First-principles data

DD-PBE0 on HSE06 geometries predicts that Sc on Hf's site next to W on Hf's site in monoclinic HfO2 [P21/c] (charge -1, spin 1, about C1 symmetry, nucleus: W with 7 O at 1.99 to 2.21 Å, part of the defect and with the most spin) (remark: transition-metal guests' couplings missed their lab check; much of the isotropic part may be the PAW potential's error; the PAW potential made test molecules' isotropic parts too large; the orbital term is left out, and may be large; the isotropic part lacks core polarization) has an isotropic ¹⁸³W hyperfine coupling a of -195 MHz.
r2SCAN gives an O atom (bonded to 1 In and 3 Zn; to 4 Zn without the defect; 2.43 Å from the defect) at an O vacancy (charge +2; the missing O was bonded to 2 In and 1 Zn; nearest metals In at 2.4 Å, In at 2.4 Å, Zn at 2.7 Å, Zn at 3.0 Å and Zn at 3.4 Å) in amorphous indium zinc oxide with an atomic In:Zn ratio of 1:3 (remark: not checked against measurements; a learned potential made the glass; without the cell's charged background, about 0.2 eV higher per unit of positive charge; with the core hole its sign may differ) an initial-state O 1s binding-energy shift (relative to its element's mean in the defect-free film) of 0.05 eV and an initial-state O 1s binding-energy shift (relative to the same atom without the defect) of 0.20 eV.